Simulation summary

At the MS2 level, Y2ScAlO6 (P-6m2) (at 9 GPa) shows a hole mass (harmonic mean over directions) of 1.382 m_e.